Simulation summary

Q: What does DD-RSH-CAM give for potassium incorporated on the barium sublattice in cubic barium stannate [Pm-3m, #221] (remark: further charges may be stable)?
A: The zero-phonon line for electron capture in charge state 0 is 2.39 eV, the relaxation energy E_rel (electron capture, initial charge 0) is 1.19 eV, the mean phonon energy ħω for electron capture at q = 0 is 48 meV, the lower-bound Huang-Rhys factor for capture of an electron by the defect with charge 0 is 24.9, the classical electron capture barrier ΔEb (initial charge 0) is 0.31 eV and the Eem (radiative e⁻ capture, initial charge 0) is 1.21 eV.

Q: What does r2SCAN give for the (101) surface of LaCuMgS3 [P21/m] (ending in S over Mg)?
A: The change in distance of the outermost S atoms from the slab midplane on relaxation is -0.04 Å.